3C-SiC (F-43m), Cd on C's site, charge +1, 3 unpaired electrons, no free-carrier scattering, 1e20 defects/cm³, 300 K, relaxation-time approximation by PBEsol (partly with r2SCAN force constants) + T-matrix and Boltzmann transport (remark: the same calculation in r2SCAN missed its lab check on dopants that give free carriers; the defect's scattering is probably a little low; leaves out scattering by the defect's spin or reorientation; may not be converged in the phonon mesh; from a small supercell, whose images affect the defect strongly) → phonon frequency (below which 50% of the heat is carried) 4.6 THz, phonon mean free path (below which 50% of the heat is carried) 250 nm